DFT results

Compound & Space group & System & Functional & Result \\
\hline
monoclinic InLiSi$_2$O$_6$ & C2/c & (001) surface plane, film 10.1 angstroms in thickness & r2SCAN & average nearest-neighbor distance 1.680 Å; extent of the slab's atomic coordinates along the surface normal 9.242 Å; closest atom–atom distance 1.559 Å \\
tetragonal AuPdPtTi & I$\bar{4}$m2 & (100) surface plane, film 3.9 angstroms in thickness & r2SCAN & average nearest-neighbor distance 2.572 Å; extent of the slab's atomic coordinates along the surface normal 2.881 Å; closest atom–atom distance 2.441 Å \\
cubic MgBa$_2$SO$_6$ & Fm$\bar{3}$m & (110) surface plane, film 8.2 angstroms in thickness & r2SCAN & average nearest-neighbor distance 1.943 Å; extent of the slab's atomic coordinates along the surface normal 7.784 Å; closest atom–atom distance 1.528 Å \\
trigonal zinc perrhenate & P$\bar{3}$m1 & nanosheet, 1 layer thick & r2SCAN+D3(BJ) & average nearest-neighbor distance 1.760 Å; thickness t measured between outermost atomic centres 6.952 Å; lattice parameter a 5.743 Å \\
tetragonal CoIrTa$_4$ & P4/mcc & (101) surface plane, film 3.9 angstroms in thickness & r2SCAN & average nearest-neighbor distance 2.419 Å; extent of the slab's atomic coordinates along the surface normal 2.119 Å; closest atom–atom distance 2.289 Å \\
trigonal In$_2$CuNiPd & P3m1 & (11$\bar{2}$0) surface plane, film 4.3 angstroms in thickness & r2SCAN & average nearest-neighbor distance 2.534 Å; extent of the slab's atomic coordinates along the surface normal 2.859 Å; closest atom–atom distance 2.486 Å \\
trigonal Zn$_3$S$_2$Se & P31m & (10$\bar{1}$0) surface plane, film 11.5 angstroms in thickness & HSE06 & average nearest-neighbor distance 2.329 Å; extent of the slab's atomic coordinates along the surface normal 10.25 Å; closest atom–atom distance 2.259 Å \\
FeCo4Pt & - & (10-10) film, about 10 Å thick, with Mn for the outermost Co & PBEsol & average nearest-neighbor distance 2.387 Å; thickness t measured between outermost atomic centres 9.345 Å; distance from a substituted site to the nearest host atom in the film 2.373 Å \\
tetragonal AlRh$_2$Mo & P4/mmm & (110) surface plane, film 6.0 angstroms in thickness & r2SCAN & average nearest-neighbor distance 2.547 Å; extent of the slab's atomic coordinates along the surface normal 4.429 Å; closest atom–atom distance 2.506 Å \\
monoclinic NiPdPt$_2$Fe$_2$ & Cm & (010) surface plane, film 3.8 angstroms in thickness & PBEsol & average nearest-neighbor distance 2.478 Å; extent of the slab's atomic coordinates along the surface normal 2.152 Å; closest atom–atom distance 2.414 Å \\
monoclinic SnSi$_6$C & Cm & (010) surface plane, film 7.3 angstroms in thickness & r2SCAN & average nearest-neighbor distance 2.120 Å; extent of the slab's atomic coordinates along the surface normal 6.348 Å; closest atom–atom distance 1.788 Å \\
tetragonal In$_6$Ir$_4$Ba & I$\bar{4}$2m & (100) surface plane, film 10.5 angstroms in thickness & r2SCAN & average nearest-neighbor distance 2.712 Å; extent of the slab's atomic coordinates along the surface normal 9.888 Å; closest atom–atom distance 2.566 Å \\